Calculated properties

| Crystal | Symmetry | System | Functional | Remark | Site energy (in place of a step-edge Cu atom) [eV] | Site energy (in place of a top-layer Cu atom at the step's foot) [eV] | Site energy (attached to the step as an adatom, with the extra Cu atom at the bulk's energy) [eV] | Site energy (as an adatom on the terrace, with the extra Cu atom at the bulk's energy) [eV] |
|---|---|---|---|---|---|---|---|---|
| Cu | Fm-3m | solute Mg on the (111) surface, unreconstructed, with the B step (close-packed, with a triangular microfacet), on the vicinal (332) surface with terraces 11.7 Å wide, one Mg per 7.6 Å of step, relative to Mg in place of a top-layer Cu atom in the terrace's middle | PBEsol | not checked against measurements | -0.23 | 0.47 | -0.08 | 0.42 |